Simulation summary

gaseous BCl(PH3), name: chloro(phosphine)boron; B2GP-PLYP-D3(BJ)//ωB97X-D3(BJ) (remark: not checked against measurements); anion vertical detachment energy (after anion rearrangement) 0.73 eV
gaseous AuCl(PMe3), name: chloro(trimethylphosphine)gold; B2GP-PLYP-D3(BJ)//ωB97X-D3(BJ) (remark: not checked against measurements; the ion is at best metastable); VDE of the anionic complex of weakly interacting fragments 2.60 eV
gaseous MoCl3(PMe3), name: trichloro(trimethylphosphine)molybdenum; r2SCAN-D4//ωB97X-D3(BJ) (remark: not checked against measurements); VDE of the anion 2.79 eV
gaseous ReCl, name: rhenium monochloride; PBE0-D3(BJ)//ωB97X-D3(BJ) (remark: not checked against measurements); VDE of the anion 1.70 eV